Calculated properties

According to r²SCAN, TaV2B2 [P4/mbm] has a modulus of rigidity (G) of 204 GPa and an E of 490 GPa.

At the r2SCAN+rVV10 level, CaSi₅P₅F₂ [R3m] shows a modulus of rigidity (G) of 31 GPa and an E of 74 GPa.